| Formula | Symmetry | System | Theory | Result |
|---|---|---|---|---|
| ordered Ge$_{0.5}$Si$_{0.5}$O$_2$ | P2$_1$ | at 4 GPa | DFT-r2SCAN | longest distance from Si to its first shell of neighbours 1.624 Å; change in volume -12.14 % |
| TiPdSi$_4$ | F222 | at 20 GPa | rev-vdW-DF2 | volume 13 Å³/atom |
| PdCoNi$_6$ | R$\bar{3}$m | - | DFT-PBEsol | net magnetic moment 0.7 μB/atom |
| Cs2NaAlCl6 | Fm-3m | - | DFT-PBE | calculated band gap 3.8 eV |